Relaxed structures from a DFT study of H2O2 adsorbed on Ir(111) precovered with 1.9 (EtCp) per nm²

They can include metastable forms and reference structures, such as a clean host or a free molecule. Learned potentials proposed many of the starting structures, and made any amorphous part.

A slab (C21H29Ir150O2), relaxed in rev-vdW-DF2 with the first 100 atoms held:
202
Lattice="13.643 0 0 -6.8215 11.8152 0 0 0 30" pbc="T T F"
Ir 1.364 0.788 6
Ir 4.093 0.788 6
Ir 6.821 0.788 6
Ir 9.55 0.788 6
Ir 12.279 0.788 6
Ir 0 3.151 6
Ir 2.729 3.151 6
Ir 5.457 3.151 6
Ir 8.186 3.151 6
Ir 10.914 3.151 6
Ir -1.364 5.514 6
Ir 1.364 5.514 6
Ir 4.093 5.514 6
Ir 6.822 5.514 6
Ir 9.55 5.514 6
Ir -2.729 7.877 6
Ir 0 7.877 6
Ir 2.729 7.877 6
Ir 5.457 7.877 6
Ir 8.186 7.877 6
Ir -4.093 10.24 6
Ir -1.364 10.24 6
Ir 1.364 10.24 6
Ir 4.093 10.24 6
Ir 6.822 10.24 6
Ir 0 0 8.228
Ir 2.729 0 8.228
Ir 5.457 0 8.228
Ir 8.186 0 8.228
Ir 10.914 0 8.228
Ir -1.364 2.363 8.228
Ir 1.364 2.363 8.228
Ir 4.093 2.363 8.228
Ir 6.822 2.363 8.228
Ir 9.55 2.363 8.228
Ir -2.729 4.726 8.228
Ir 0 4.726 8.228
Ir 2.729 4.726 8.228
Ir 5.457 4.726 8.228
Ir 8.186 4.726 8.228
Ir -4.093 7.089 8.228
Ir -1.364 7.089 8.228
Ir 1.364 7.089 8.228
Ir 4.093 7.089 8.228
Ir 6.821 7.089 8.228
Ir -5.457 9.452 8.228
Ir -2.729 9.452 8.228
Ir 0 9.452 8.228
Ir 2.729 9.452 8.228
Ir 5.457 9.452 8.228
Ir 0 1.575 10.456
Ir 2.729 1.575 10.456
Ir 5.457 1.575 10.456
Ir 8.186 1.575 10.456
Ir 10.914 1.575 10.456
Ir -1.364 3.938 10.456
Ir 1.364 3.938 10.456
Ir 4.093 3.938 10.456
Ir 6.822 3.938 10.456
Ir 9.55 3.938 10.456
Ir -2.729 6.301 10.456
Ir 0 6.301 10.456
Ir 2.729 6.301 10.456
Ir 5.457 6.301 10.456
Ir 8.186 6.301 10.456
Ir -4.093 8.665 10.456
Ir -1.364 8.665 10.456
Ir 1.364 8.665 10.456
Ir 4.093 8.665 10.456
Ir 6.821 8.665 10.456
Ir -5.457 11.027 10.456
Ir -2.729 11.027 10.456
Ir 0 11.027 10.456
Ir 2.729 11.027 10.456
Ir 5.457 11.027 10.456
Ir 1.364 0.788 12.684
Ir 4.093 0.788 12.684
Ir 6.821 0.788 12.684
Ir 9.55 0.788 12.684
Ir 12.279 0.788 12.684
Ir 0 3.151 12.684
Ir 2.729 3.151 12.684
Ir 5.457 3.151 12.684
Ir 8.186 3.151 12.684
Ir 10.914 3.151 12.684
Ir -1.364 5.514 12.684
Ir 1.364 5.514 12.684
Ir 4.093 5.514 12.684
Ir 6.822 5.514 12.684
Ir 9.55 5.514 12.684
Ir -2.729 7.877 12.684
Ir 0 7.877 12.684
Ir 2.729 7.877 12.684
Ir 5.457 7.877 12.684
Ir 8.186 7.877 12.684
Ir -4.093 10.24 12.684
Ir -1.364 10.24 12.684
Ir 1.364 10.24 12.684
Ir 4.093 10.24 12.684
Ir 6.822 10.24 12.684
Ir 0.004 -0.001 14.9
Ir 2.732 0.004 14.913
Ir 8.189 0.009 14.903
Ir 10.919 0.021 14.92
Ir 1.379 2.358 14.908
Ir 4.083 2.358 14.911
Ir 6.824 2.361 14.905
Ir 9.555 2.364 14.915
Ir 12.266 2.352 14.903
Ir 0.002 4.727 14.9
Ir 2.738 4.736 14.898
Ir 5.458 4.739 14.905
Ir 8.195 4.724 14.901
Ir 10.901 4.713 14.905
Ir -1.364 7.086 14.905
Ir 1.375 7.076 14.919
Ir 4.096 7.085 14.913
Ir 6.801 7.077 14.92
Ir 9.545 7.09 14.881
Ir 2.736 9.449 14.897
Ir 5.454 9.447 14.902
Ir -5.456 9.463 14.902
Ir -2.728 9.477 14.91
Ir 0.002 9.456 14.89
Ir -1.378 11.81 14.9
Ir -0.017 1.582 17.05
Ir 5.481 1.586 17.046
Ir -1.343 3.946 17.044
Ir 4.1 3.931 17.045
Ir 6.809 3.945 17.047
Ir 1.348 3.939 17.063
Ir -2.738 6.321 17.076
Ir -0.009 6.304 17.096
Ir 8.207 6.311 17.065
Ir -4.085 8.633 17.051
Ir -1.355 8.665 17.071
Ir 1.34 8.692 17.05
Ir 4.102 8.686 17.149
Ir 6.844 8.678 17.059
Ir 0.005 11.01 17.069
Ir 2.722 11.002 17.055
Ir 5.47 11.024 17.07
Ir 8.168 1.547 17.153
Ir 2.713 6.296 17.244
Ir -5.468 11.011 17.155
Ir 10.932 1.549 17.33
Ir 2.718 1.603 17.256
Ir 9.544 3.964 17.255
Ir 5.493 6.311 17.33
Ir -2.713 10.998 17.325
C 8.681 1.844 19.195
H 0.035 4.41 19.217
C 2.87 7.204 19.247
C 4.072 8.088 19.191
C -4.965 11.341 19.198
C 4.186 0.057 19.336
C 2.026 1.011 19.253
C 3.426 1.336 19.301
C 10.991 2.442 19.34
C 8.808 3.33 19.251
C 10.195 3.699 19.309
C 3.285 5.83 19.304
C 4.773 5.808 19.343
H -1.2 6.391 19.341
C 10.087 1.318 19.353
C 5.256 7.168 19.354
C -3.574 10.777 19.354
O -0.216 6.297 19.457
H 8.022 6.314 19.545
H 5.45 11.225 19.539
H 1.24 1.661 19.643
H 7.998 3.958 19.624
H 1.908 7.557 19.625
H 6.872 8.553 19.634
H -3.89 8.667 19.6
H -1.354 8.994 19.622
H 3.832 2.252 19.732
H 2.681 5.032 19.738
H 2.939 11.038 19.69
H 5.182 0.005 19.778
H 7.915 1.386 19.837
H 11.983 2.425 19.792
H 10.57 4.618 19.76
H 5.311 4.97 19.79
H 4.06 8.975 19.836
H -5.736 10.908 19.85
O -0.093 4.948 20.06
C -3.407 9.503 20.148
C 10.294 0.067 20.175
C 6.436 7.672 20.153
C 7.531 6.667 20.474
C -1.982 9.123 20.524
C 4.915 11.498 20.472
H 12.291 0.507 20.945
H 7.135 5.791 21.011
H 9.761 0.244 21.132
H 8.307 7.127 21.104
H 6.014 8.066 21.101
H -1.966 8.177 21.085
H -4.006 9.636 21.072
H -1.506 9.893 21.15
H 4.957 10.633 21.151

A slab (C21H29Ir150O2), relaxed in rev-vdW-DF2 with the first 100 atoms held:
202
Lattice="13.643 0 0 -6.8215 11.8152 0 0 0 30" pbc="T T F"
Ir 1.364 0.788 6
Ir 4.093 0.788 6
Ir 6.821 0.788 6
Ir 9.55 0.788 6
Ir 12.279 0.788 6
Ir 0 3.151 6
Ir 2.729 3.151 6
Ir 5.457 3.151 6
Ir 8.186 3.151 6
Ir 10.914 3.151 6
Ir -1.364 5.514 6
Ir 1.364 5.514 6
Ir 4.093 5.514 6
Ir 6.822 5.514 6
Ir 9.55 5.514 6
Ir -2.729 7.877 6
Ir 0 7.877 6
Ir 2.729 7.877 6
Ir 5.457 7.877 6
Ir 8.186 7.877 6
Ir -4.093 10.24 6
Ir -1.364 10.24 6
Ir 1.364 10.24 6
Ir 4.093 10.24 6
Ir 6.822 10.24 6
Ir 0 0 8.228
Ir 2.729 0 8.228
Ir 5.457 0 8.228
Ir 8.186 0 8.228
Ir 10.914 0 8.228
Ir -1.364 2.363 8.228
Ir 1.364 2.363 8.228
Ir 4.093 2.363 8.228
Ir 6.822 2.363 8.228
Ir 9.55 2.363 8.228
Ir -2.729 4.726 8.228
Ir 0 4.726 8.228
Ir 2.729 4.726 8.228
Ir 5.457 4.726 8.228
Ir 8.186 4.726 8.228
Ir -4.093 7.089 8.228
Ir -1.364 7.089 8.228
Ir 1.364 7.089 8.228
Ir 4.093 7.089 8.228
Ir 6.821 7.089 8.228
Ir -5.457 9.452 8.228
Ir -2.729 9.452 8.228
Ir 0 9.452 8.228
Ir 2.729 9.452 8.228
Ir 5.457 9.452 8.228
Ir 0 1.575 10.456
Ir 2.729 1.575 10.456
Ir 5.457 1.575 10.456
Ir 8.186 1.575 10.456
Ir 10.914 1.575 10.456
Ir -1.364 3.938 10.456
Ir 1.364 3.938 10.456
Ir 4.093 3.938 10.456
Ir 6.822 3.938 10.456
Ir 9.55 3.938 10.456
Ir -2.729 6.301 10.456
Ir 0 6.301 10.456
Ir 2.729 6.301 10.456
Ir 5.457 6.301 10.456
Ir 8.186 6.301 10.456
Ir -4.093 8.665 10.456
Ir -1.364 8.665 10.456
Ir 1.364 8.665 10.456
Ir 4.093 8.665 10.456
Ir 6.821 8.665 10.456
Ir -5.457 11.027 10.456
Ir -2.729 11.027 10.456
Ir 0 11.027 10.456
Ir 2.729 11.027 10.456
Ir 5.457 11.027 10.456
Ir 1.364 0.788 12.684
Ir 4.093 0.788 12.684
Ir 6.821 0.788 12.684
Ir 9.55 0.788 12.684
Ir 12.279 0.788 12.684
Ir 0 3.151 12.684
Ir 2.729 3.151 12.684
Ir 5.457 3.151 12.684
Ir 8.186 3.151 12.684
Ir 10.914 3.151 12.684
Ir -1.364 5.514 12.684
Ir 1.364 5.514 12.684
Ir 4.093 5.514 12.684
Ir 6.822 5.514 12.684
Ir 9.55 5.514 12.684
Ir -2.729 7.877 12.684
Ir 0 7.877 12.684
Ir 2.729 7.877 12.684
Ir 5.457 7.877 12.684
Ir 8.186 7.877 12.684
Ir -4.093 10.24 12.684
Ir -1.364 10.24 12.684
Ir 1.364 10.24 12.684
Ir 4.093 10.24 12.684
Ir 6.822 10.24 12.684
Ir 0.004 0 14.902
Ir 2.735 0.011 14.904
Ir 5.458 0.012 14.908
Ir 1.374 2.345 14.923
Ir 6.807 2.349 14.915
Ir 4.094 2.358 14.908
Ir 9.545 2.367 14.885
Ir 12.279 2.359 14.905
Ir -2.732 4.742 14.9
Ir 0.001 4.727 14.893
Ir 2.737 4.723 14.9
Ir 5.456 4.721 14.901
Ir 8.184 4.741 14.912
Ir -1.374 7.078 14.907
Ir 1.366 7.106 14.907
Ir 4.092 7.105 14.911
Ir 6.831 7.077 14.915
Ir 9.548 7.083 14.91
Ir -5.449 9.443 14.899
Ir -2.735 9.449 14.905
Ir 0.008 9.44 14.915
Ir 2.73 9.446 14.914
Ir 5.448 9.436 14.909
Ir 1.366 11.806 14.898
Ir 4.089 11.804 14.9
Ir 9.556 3.895 17.044
Ir 2.725 6.272 17.049
Ir -2.732 11.002 17.049
Ir -0.011 11.032 17.05
Ir -0.011 1.578 17.101
Ir 8.206 1.574 17.066
Ir 10.901 1.583 17.083
Ir -1.356 3.933 17.07
Ir 6.834 3.942 17.057
Ir 1.338 3.964 17.052
Ir 4.097 3.965 17.148
Ir -0.004 6.276 17.069
Ir 5.458 6.29 17.067
Ir -1.354 8.672 17.052
Ir 6.81 8.675 17.056
Ir -5.467 11.016 17.07
Ir 5.482 11.034 17.055
Ir 2.727 11.058 17.15
Ir -4.093 8.69 17.162
Ir 2.713 1.569 17.254
Ir 5.484 1.568 17.277
Ir -2.704 6.292 17.27
Ir 8.161 6.294 17.274
Ir 1.338 8.656 17.271
Ir 4.117 8.664 17.279
C 2.915 2.5 19.249
C 4.11 3.409 19.208
C -4.085 8.111 19.22
C 2.698 10.508 19.215
H 6.863 11.529 19.242
C 3.332 1.127 19.309
C 4.822 1.105 19.315
C 5.282 2.466 19.262
C -3.344 5.813 19.309
C 8.809 5.816 19.312
C -2.903 7.18 19.262
C 8.372 7.186 19.266
C 1.984 8.2 19.31
C 3.475 8.223 19.317
C 1.526 9.563 19.257
C 3.892 9.597 19.269
O -0.212 1.605 19.448
H 12.444 1.692 19.364
H 1.956 2.849 19.639
H 6.242 2.792 19.674
H -2.771 4.993 19.744
H -1.947 7.517 19.669
H 7.418 7.528 19.675
H 0.566 9.891 19.663
H 4.839 9.956 19.678
H 2.736 0.334 19.76
H 5.382 0.281 19.762
H 8.237 4.999 19.754
H 1.421 7.376 19.753
H 4.057 7.421 19.772
H 8.604 0.476 19.986
H 10.365 0.497 20.018
H 3.229 5.193 20
H 4.998 5.202 19.987
H -4.949 9.905 20.027
H -3.182 9.884 20.017
O -0.063 0.268 20.077
C 4.117 4.567 20.195
C -4.072 9.261 20.216
C 2.667 11.666 20.202
C 4.127 4.104 21.657
C -4.072 8.789 21.676
C 2.653 11.2 21.663
H 3.243 3.489 21.887
H 5.021 3.501 21.881
H -3.188 8.172 21.898
H 8.678 8.186 21.901
H 1.773 10.573 21.877
H 3.551 10.61 21.902
H 9.448 0.245 22.347
H 4.124 4.966 22.341
H -4.066 9.648 22.363

A slab (C21H29Ir150O2), relaxed in rev-vdW-DF2 with the first 100 atoms held:
202
Lattice="13.643 0 0 -6.8215 11.8152 0 0 0 30" pbc="T T F"
Ir 1.364 0.788 6
Ir 4.093 0.788 6
Ir 6.821 0.788 6
Ir 9.55 0.788 6
Ir 12.279 0.788 6
Ir 0 3.151 6
Ir 2.729 3.151 6
Ir 5.457 3.151 6
Ir 8.186 3.151 6
Ir 10.914 3.151 6
Ir -1.364 5.514 6
Ir 1.364 5.514 6
Ir 4.093 5.514 6
Ir 6.822 5.514 6
Ir 9.55 5.514 6
Ir -2.729 7.877 6
Ir 0 7.877 6
Ir 2.729 7.877 6
Ir 5.457 7.877 6
Ir 8.186 7.877 6
Ir -4.093 10.24 6
Ir -1.364 10.24 6
Ir 1.364 10.24 6
Ir 4.093 10.24 6
Ir 6.822 10.24 6
Ir 0 0 8.228
Ir 2.729 0 8.228
Ir 5.457 0 8.228
Ir 8.186 0 8.228
Ir 10.914 0 8.228
Ir -1.364 2.363 8.228
Ir 1.364 2.363 8.228
Ir 4.093 2.363 8.228
Ir 6.822 2.363 8.228
Ir 9.55 2.363 8.228
Ir -2.729 4.726 8.228
Ir 0 4.726 8.228
Ir 2.729 4.726 8.228
Ir 5.457 4.726 8.228
Ir 8.186 4.726 8.228
Ir -4.093 7.089 8.228
Ir -1.364 7.089 8.228
Ir 1.364 7.089 8.228
Ir 4.093 7.089 8.228
Ir 6.821 7.089 8.228
Ir -5.457 9.452 8.228
Ir -2.729 9.452 8.228
Ir 0 9.452 8.228
Ir 2.729 9.452 8.228
Ir 5.457 9.452 8.228
Ir 0 1.575 10.456
Ir 2.729 1.575 10.456
Ir 5.457 1.575 10.456
Ir 8.186 1.575 10.456
Ir 10.914 1.575 10.456
Ir -1.364 3.938 10.456
Ir 1.364 3.938 10.456
Ir 4.093 3.938 10.456
Ir 6.822 3.938 10.456
Ir 9.55 3.938 10.456
Ir -2.729 6.301 10.456
Ir 0 6.301 10.456
Ir 2.729 6.301 10.456
Ir 5.457 6.301 10.456
Ir 8.186 6.301 10.456
Ir -4.093 8.665 10.456
Ir -1.364 8.665 10.456
Ir 1.364 8.665 10.456
Ir 4.093 8.665 10.456
Ir 6.821 8.665 10.456
Ir -5.457 11.027 10.456
Ir -2.729 11.027 10.456
Ir 0 11.027 10.456
Ir 2.729 11.027 10.456
Ir 5.457 11.027 10.456
Ir 1.364 0.788 12.684
Ir 4.093 0.788 12.684
Ir 6.821 0.788 12.684
Ir 9.55 0.788 12.684
Ir 12.279 0.788 12.684
Ir 0 3.151 12.684
Ir 2.729 3.151 12.684
Ir 5.457 3.151 12.684
Ir 8.186 3.151 12.684
Ir 10.914 3.151 12.684
Ir -1.364 5.514 12.684
Ir 1.364 5.514 12.684
Ir 4.093 5.514 12.684
Ir 6.822 5.514 12.684
Ir 9.55 5.514 12.684
Ir -2.729 7.877 12.684
Ir 0 7.877 12.684
Ir 2.729 7.877 12.684
Ir 5.457 7.877 12.684
Ir 8.186 7.877 12.684
Ir -4.093 10.24 12.684
Ir -1.364 10.24 12.684
Ir 1.364 10.24 12.684
Ir 4.093 10.24 12.684
Ir 6.822 10.24 12.684
Ir 2.732 0.003 14.913
Ir 8.188 0.009 14.904
Ir 10.921 0.014 14.914
Ir 1.379 2.358 14.908
Ir 4.082 2.359 14.91
Ir 6.825 2.361 14.905
Ir 9.554 2.363 14.911
Ir 12.267 2.352 14.904
Ir 0.003 4.727 14.899
Ir 2.738 4.737 14.9
Ir 5.458 4.74 14.906
Ir 8.199 4.722 14.905
Ir 10.902 4.714 14.904
Ir -1.364 7.086 14.906
Ir 1.375 7.077 14.92
Ir 4.097 7.085 14.914
Ir 6.802 7.075 14.922
Ir 9.544 7.09 14.882
Ir 5.455 9.445 14.9
Ir -5.456 9.462 14.902
Ir -2.728 9.476 14.91
Ir 0.003 9.455 14.89
Ir 2.736 9.45 14.899
Ir -6.818 11.814 14.901
Ir -1.379 11.81 14.901
Ir -0.014 1.581 17.049
Ir 5.478 1.586 17.044
Ir 4.101 3.931 17.047
Ir 6.81 3.945 17.049
Ir -1.341 3.951 17.043
Ir 8.158 1.557 17.15
Ir 1.348 3.94 17.064
Ir -2.739 6.319 17.078
Ir -0.008 6.305 17.098
Ir 8.208 6.308 17.068
Ir -4.085 8.632 17.051
Ir -1.355 8.665 17.071
Ir 1.34 8.694 17.051
Ir 4.105 8.689 17.149
Ir 6.844 8.677 17.059
Ir 0.003 11.01 17.069
Ir 2.723 10.998 17.056
Ir 5.467 11.022 17.071
Ir 2.715 6.297 17.246
Ir -5.473 11.012 17.152
Ir 2.721 1.603 17.259
Ir 10.931 1.552 17.273
Ir 9.548 3.961 17.273
Ir 5.493 6.31 17.334
Ir -2.717 10.997 17.324
C 8.649 1.819 19.208
H 0.016 4.409 19.215
C 2.873 7.222 19.249
C 4.08 8.1 19.194
C -4.983 11.343 19.196
C 4.171 0.037 19.34
C 2.021 1.012 19.254
C 3.424 1.324 19.304
C 10.047 1.265 19.257
C 11.005 2.336 19.316
C 8.85 3.307 19.257
C 10.251 3.622 19.318
C 3.28 5.846 19.308
C 4.768 5.816 19.348
H -1.195 6.405 19.348
C 5.259 7.173 19.357
C -3.599 10.768 19.355
O -0.211 6.299 19.454
H 1.241 1.668 19.645
H 8.017 6.296 19.551
H 1.913 7.581 19.622
H 6.886 8.544 19.634
H -3.915 8.654 19.584
H -1.38 8.99 19.629
H 10.234 0.267 19.66
H 3.836 2.236 19.739
H 8.071 3.955 19.662
H 2.672 5.053 19.745
H 11.993 2.254 19.769
H 10.662 4.52 19.781
H 5.302 4.976 19.795
H 4.073 8.995 19.832
H -5.764 10.917 19.84
H -1.659 11.787 19.789
H 7.527 0.163 19.988
H 6.664 1.708 20
O -0.1 4.95 20.058
C -3.438 9.488 20.141
C 7.646 1.242 20.195
C 6.442 7.669 20.155
C 7.528 6.655 20.479
C -2.016 9.108 20.526
H 7.123 5.782 21.015
H 8.307 7.107 21.11
H 6.023 8.07 21.101
H -2.003 8.157 21.079
H -4.046 9.614 21.059
H -1.548 9.874 21.165
C 8.053 1.462 21.658
H 9.017 0.981 21.882
H 8.154 2.534 21.889
H 7.301 1.04 22.342

A slab (C21H29Ir150O2), relaxed in rev-vdW-DF2 with the first 100 atoms held:
202
Lattice="13.643 0 0 -6.8215 11.8152 0 0 0 30" pbc="T T F"
Ir 1.364 0.788 6
Ir 4.093 0.788 6
Ir 6.821 0.788 6
Ir 9.55 0.788 6
Ir 12.279 0.788 6
Ir 0 3.151 6
Ir 2.729 3.151 6
Ir 5.457 3.151 6
Ir 8.186 3.151 6
Ir 10.914 3.151 6
Ir -1.364 5.514 6
Ir 1.364 5.514 6
Ir 4.093 5.514 6
Ir 6.822 5.514 6
Ir 9.55 5.514 6
Ir -2.729 7.877 6
Ir 0 7.877 6
Ir 2.729 7.877 6
Ir 5.457 7.877 6
Ir 8.186 7.877 6
Ir -4.093 10.24 6
Ir -1.364 10.24 6
Ir 1.364 10.24 6
Ir 4.093 10.24 6
Ir 6.822 10.24 6
Ir 0 0 8.228
Ir 2.729 0 8.228
Ir 5.457 0 8.228
Ir 8.186 0 8.228
Ir 10.914 0 8.228
Ir -1.364 2.363 8.228
Ir 1.364 2.363 8.228
Ir 4.093 2.363 8.228
Ir 6.822 2.363 8.228
Ir 9.55 2.363 8.228
Ir -2.729 4.726 8.228
Ir 0 4.726 8.228
Ir 2.729 4.726 8.228
Ir 5.457 4.726 8.228
Ir 8.186 4.726 8.228
Ir -4.093 7.089 8.228
Ir -1.364 7.089 8.228
Ir 1.364 7.089 8.228
Ir 4.093 7.089 8.228
Ir 6.821 7.089 8.228
Ir -5.457 9.452 8.228
Ir -2.729 9.452 8.228
Ir 0 9.452 8.228
Ir 2.729 9.452 8.228
Ir 5.457 9.452 8.228
Ir 0 1.575 10.456
Ir 2.729 1.575 10.456
Ir 5.457 1.575 10.456
Ir 8.186 1.575 10.456
Ir 10.914 1.575 10.456
Ir -1.364 3.938 10.456
Ir 1.364 3.938 10.456
Ir 4.093 3.938 10.456
Ir 6.822 3.938 10.456
Ir 9.55 3.938 10.456
Ir -2.729 6.301 10.456
Ir 0 6.301 10.456
Ir 2.729 6.301 10.456
Ir 5.457 6.301 10.456
Ir 8.186 6.301 10.456
Ir -4.093 8.665 10.456
Ir -1.364 8.665 10.456
Ir 1.364 8.665 10.456
Ir 4.093 8.665 10.456
Ir 6.821 8.665 10.456
Ir -5.457 11.027 10.456
Ir -2.729 11.027 10.456
Ir 0 11.027 10.456
Ir 2.729 11.027 10.456
Ir 5.457 11.027 10.456
Ir 1.364 0.788 12.684
Ir 4.093 0.788 12.684
Ir 6.821 0.788 12.684
Ir 9.55 0.788 12.684
Ir 12.279 0.788 12.684
Ir 0 3.151 12.684
Ir 2.729 3.151 12.684
Ir 5.457 3.151 12.684
Ir 8.186 3.151 12.684
Ir 10.914 3.151 12.684
Ir -1.364 5.514 12.684
Ir 1.364 5.514 12.684
Ir 4.093 5.514 12.684
Ir 6.822 5.514 12.684
Ir 9.55 5.514 12.684
Ir -2.729 7.877 12.684
Ir 0 7.877 12.684
Ir 2.729 7.877 12.684
Ir 5.457 7.877 12.684
Ir 8.186 7.877 12.684
Ir -4.093 10.24 12.684
Ir -1.364 10.24 12.684
Ir 1.364 10.24 12.684
Ir 4.093 10.24 12.684
Ir 6.822 10.24 12.684
Ir 2.725 0.002 14.913
Ir 5.45 0.001 14.895
Ir 8.181 0.018 14.915
Ir 10.914 0.007 14.902
Ir 1.378 2.352 14.904
Ir 4.076 2.363 14.919
Ir 6.831 2.357 14.909
Ir 9.544 2.365 14.91
Ir 12.271 2.356 14.899
Ir 0.003 4.727 14.901
Ir 2.732 4.735 14.902
Ir 5.457 4.738 14.909
Ir 8.194 4.718 14.899
Ir 10.897 4.721 14.912
Ir -1.366 7.086 14.904
Ir 1.372 7.074 14.924
Ir 4.093 7.085 14.912
Ir 6.803 7.072 14.921
Ir 9.543 7.092 14.881
Ir 2.735 9.449 14.901
Ir 5.455 9.446 14.899
Ir -5.463 9.468 14.915
Ir -2.733 9.467 14.895
Ir 0.001 9.453 14.893
Ir -6.81 11.808 14.908
Ir -0.024 1.589 17.046
Ir 5.465 1.583 17.047
Ir 6.811 3.951 17.042
Ir -1.341 3.943 17.052
Ir 1.346 3.938 17.065
Ir 4.097 3.925 17.053
Ir -2.744 6.324 17.086
Ir -0.01 6.304 17.099
Ir 8.207 6.31 17.062
Ir -4.085 8.628 17.052
Ir -1.369 8.665 17.076
Ir 1.336 8.689 17.051
Ir 6.833 8.671 17.056
Ir -0.011 11.007 17.069
Ir 2.729 11.001 17.056
Ir 5.444 11.023 17.065
Ir 10.937 1.56 17.153
Ir 2.71 6.296 17.249
Ir 4.096 8.693 17.153
Ir -2.699 11.008 17.162
Ir 2.737 1.595 17.285
Ir 8.163 1.557 17.266
Ir 9.565 3.965 17.272
Ir 5.485 6.308 17.311
Ir -5.474 11.008 17.263
C 10.428 1.837 19.21
H -0.102 4.437 19.237
C 4.082 8.091 19.197
C -4.59 10.717 19.242
C -3.193 11.278 19.227
C 3.412 0.953 19.278
C 2.005 1.255 19.318
C 9.03 1.282 19.253
C 8.071 2.354 19.303
C 10.226 3.327 19.264
C 8.823 3.639 19.31
C 3.291 5.833 19.307
C 4.778 5.807 19.331
C 2.879 7.209 19.257
C 5.263 7.165 19.329
C -5.559 11.778 19.305
O -0.231 6.343 19.443
H -1.21 6.495 19.353
H -0.31 11.139 19.508
H 1.918 7.562 19.635
H -4.763 9.717 19.648
H 8.84 0.286 19.662
H 4.173 1.618 19.689
H 7.077 2.271 19.744
H 11 3.974 19.682
H 2.688 5.036 19.744
H 6.846 8.572 19.658
H 1.583 2.154 19.77
H 8.411 4.545 19.757
H 5.326 4.976 19.782
H 4.076 8.986 19.834
H -6.549 11.681 19.751
H 7.31 6.889 19.917
H 11.532 0.172 19.993
H 12.412 1.707 20.014
O -0.173 4.997 20.072
C 6.492 7.61 20.081
H -2.205 9.568 20.053
C 11.424 1.252 20.202
C -2.286 10.646 20.281
C -0.893 11.238 20.446
H 5.897 0.491 20.71
H -0.341 10.711 21.239
H -2.818 10.72 21.253
C 6.212 7.773 21.582
C 11.011 1.474 21.663
H 5.429 8.524 21.766
H 10.036 1.01 21.879
H 10.933 2.547 21.896
H 5.878 6.823 22.025
H 7.12 8.096 22.111
H 11.751 1.036 22.349
